DFT results

- trigonal Cd₄HgTe₆Zn (space group #156): mBEEF calculated energy gap 0.5 eV
- trigonal Ag₇Ga₂ (space group #164), -1% [0001] uniaxial strain: TPSS average DOS within approximately ±0.2 eV of the Fermi level 0.280 states/eV per atom
- trigonal Hf₄Se₅Te₅Ti (space group #156), +1.5% [1-100] uniaxial strain: rev-vdW-DF2 average DOS within approximately ±0.4 eV of the Fermi level 0.333 states/eV per atom, strain energy Es 1.613 meV per atom, uniaxial stress σ (positive in tension) 1.293 GPa
- 15R-SiC (space group R3m): mBJ electron band mass 0.38 m_0 [measured: electron mass 1 m_e (15R)]
- trigonal Pb₅STe₅Zn (space group #156): r2SCAN meta-GGA formation energy per atom -0.4 eV per atom
- La3SO3 (space group R-3): SevenNet-l3i5 (machine-learned potential) polycrystalline shear modulus in the Voigt-Reuss-Hill approximation 35.01 GPa, modulus of elasticity (Hill average) 91.18 GPa, c11 131.8 GPa, c12 67.25 GPa, c13 45.27 GPa, c33 117.0 GPa
- orthorhombic BiCdPSr₂ (space group #36), keeping the Ca₂CdPBi lattice: HSE06 hybrid DFT energy at which optical absorption first reaches 10 per micrometre 2.147 eV, power reflection coefficient at 589 nm 37.70 %, optical constant n at 589 nm 4.136, extinction coefficient at 589 nm 0.423, optical constant n at 193 nm 1.215, extinction coefficient at 193 nm 2.015
- monoclinic InSe₄Zr₂ (space group #10): DFT (PBEsol) formation energy per atom -1.2 eV per atom
- ThSi2-type yttrium disilicide: DFT (PBEsol) bulk modulus K 94 GPa
- PbSnHgSe3 (space group Imm2): SevenNet-0 (machine-learned potential) (remark: without LO-TO splitting) highest optical phonon frequency at Γ 132 cm⁻¹
- triclinic Cd₂Mg₄S₃Se₃ (space group #1): HSE06 hybrid DFT calculated energy gap 3.1 eV
- BeHg3TeS3 (space group Amm2): r2SCAN meta-GGA median optical excitation energy 3.939 eV
- NbMn2Te6 (space group C2/m), -0.8% biaxial strain in the (010) plane: PBEsol+DMFT largest long-lived d-shell local moment in the paramagnetic state 2.741 Bohr magnetons, largest unscreened (instantaneous) d-shell local moment 3.086 Bohr magnetons
- monoclinic Ba₂BiO₆Ta, -1.5% [010] uniaxial strain: r2SCAN meta-GGA volume 16 Å³ per atom
- hexagonal Ni₅Pd (space group #189): DFT (PBEsol) magnetization M 0.6 μB per atom
- rhombohedral LuScO₃ (lutetium scandate) (space group #160): DFT-LDA (remark: doubtful: it includes the strain energy of another functional's geometry) formation energy per atom -3.8 eV per atom
- monoclinic HfSSe₇V₃ (space group #8): HSE06 hybrid DFT calculated energy gap 0.0 eV
- Co2CrGaO6 (space group R3), +0.8% biaxial strain in the (0001) plane: HSE06 hybrid DFT calculated energy gap 2.8 eV
- In4BNP4 (space group R3m): DFT (PBEsol) formation energy per atom 0.1 eV per atom
- hexagonal BiNaSn (space group #186): DFT (PBEsol) formation energy per atom -0.2 eV per atom
- Ba2CuO2ClBr (space group I4mm): GAM average DOS within approximately ±0.2 eV of the Fermi level 0.158 states/eV per atom
- rhombohedral COTe (space group #160): optB88-vdW electron band mass 1.01 m_0
- tetragonal Nb₂Se (space group #129), biaxial ε∥ = -2%, (001) plane: SOGGA calculated energy gap 0.0 eV
- CeNiAs2 (space group P4/nmm): DFT (PBEsol) formation energy per atom -0.9 eV per atom
- orthorhombic ordered CaSe₀.₂₅Te₀.₇₅ (space group #65): r2SCAN meta-GGA volume 31 Å³ per atom
- tetragonal ordered Cd₀.₈Hg₀.₂Se (space group #82): r2SCANh calculated energy gap 1.2 eV
- trigonal GeSiTa₄V₆ (space group #164), biaxial ε∥ = -1%, (0001) plane: r2SCAN meta-GGA volume 15 Å³ per atom
- tetragonal MoTi₄ (space group #87), +1% [100] uniaxial strain: DFT (PBEsol) average DOS within approximately ±0.2 eV of the Fermi level 1.548 states/eV per atom, strain energy Es 0.411 meV per atom, uniaxial stress σ (positive in tension) 1.090 GPa
- monoclinic C₆H₁₄N₄O₆ (space group #14), biaxial ε∥ = +4.5%, (100) plane: HSE06+D3 maximum first-shell bond length around carbon 1.340 Å, strain component in the direction normal to (100) -5.280 %
- rhombohedral B₆Ru₁₂Y (space group #166): DFT (PBEsol) formation energy per atom -0.2 eV per atom
- tetragonal Co₈Pt (space group #139): r2SCAN+rVV10 calculated energy gap 0.0 eV
- Mg2Cd3AuCu2 (space group C222): DFT (PBEsol) lowest zone-center optical phonon frequency (negative if imaginary) 43.15 cm⁻¹